[PET-OMAD-S (machine-learned potential)] β-LiAl in Fd3̄m: modulus of rigidity (Hill average) = 32.25 GPa, VRH Young's modulus = 78.73 GPa, elastic stiffness coefficient c11 = 68.51 GPa, elastic stiffness coefficient c12 = 36.21 GPa, elastic stiffness coefficient c44 = 51.08 GPa, Poisson's ratio (Voigt–Reuss–Hill average) = 0.221